Computed values

## Tb2Cu(SO4)2(OH)4 (P2_1/c, No. 14)
DFT (r2SCAN) results
root-mean-square displacement of oxygen atoms along a at 298 K: 0.098 Å
rms vibrational amplitude of O in the b direction at 298 K: 0.106 Å
O c-axis RMS displacement at 298 K: 0.102 Å

## Ag6ZnF8 (R-3, No. 148)
DFT (r2SCAN) results
Ag c-axis RMS displacement at 298 K: 0.136 Å
rms thermal displacement of Ag atoms normal to the c axis at 298 K: 0.145 Å
Zn c-axis RMS displacement at 298 K: 0.103 Å
rms thermal displacement of Zn atoms normal to the c axis at 298 K: 0.108 Å
F c-axis RMS displacement at 298 K: 0.153 Å
rms thermal displacement of F atoms normal to the c axis at 298 K: 0.142 Å

## Al2GeS (I-42d, No. 122)
DFT (r2SCAN) results
Al c-axis RMS displacement at 298 K: 0.098 Å
rms thermal displacement of Al atoms normal to the c axis at 298 K: 0.099 Å
Ge c-axis RMS displacement at 298 K: 0.093 Å
rms thermal displacement of Ge atoms normal to the c axis at 298 K: 0.094 Å
S c-axis RMS displacement at 298 K: 0.089 Å
rms thermal displacement of S atoms normal to the c axis at 298 K: 0.088 Å

## gunningite (ZnSO4·H2O)
DFT (r2SCAN) results
root-mean-square displacement of zinc atoms along a at 298 K: 0.092 Å
rms vibrational amplitude of Zn in the b direction at 298 K: 0.096 Å
Zn c-axis RMS displacement at 298 K: 0.091 Å
root-mean-square displacement of hydrogen atoms along a at 298 K: 0.164 Å
rms vibrational amplitude of H in the b direction at 298 K: 0.165 Å
H c-axis RMS displacement at 298 K: 0.162 Å